* Pb2Bi2S5, sheet, two layers, turned 180°, S over S: r²SCAN+rVV10 EA 5.18 eV
* Te2As2S, sheet, two layers, parallel, Te over S: rVV10 EA 4.40 eV